Computed values

tetragonal LuCuNiGe2 (I-4m2, tetragonal) by SCAN+rVV10 => average DOS within approximately ±0.2 eV of the Fermi level 0.343 states/eV per atom